formula & space group & case & theory & mean transverse normal strain [%] \\
\hline
Cs$_2$RbI$_3$ & I4/mmm & [001] axis strained uniaxially by -1.5% & PBEsol & 0.144 \\
Al$_5$P$_3$As$_2$ & R3m & [0001] axis strained uniaxially by +2% & PBE & -0.383 \\
Pb5SSeTe3 & I4mm & +0.8% uniaxial strain along [001] & PBE & -0.077 \\
beta′-NbRu & - & [110] axis strained uniaxially by -2.4% & PBEsol & 0.989 \\
Ta$_3$W$_3$N$_4$ & P4mm & [110] axis strained uniaxially by -0.5% & r²SCAN & 0.120 \\
α-LiGaO$_2$ & - & [0001] axis strained uniaxially by -1.5% & PBEsol & 0.164 \\
In$_3$Ga$_4$AlSe$_8$ & P3m1 & [1$\bar{1}$00] axis strained uniaxially by -1% & PBE+D3(BJ) & 0.248 \\
Zn$_2$SSe & P3m1 & [11$\bar{2}$0] axis strained uniaxially by -1.5% & PBE & 0.408 \\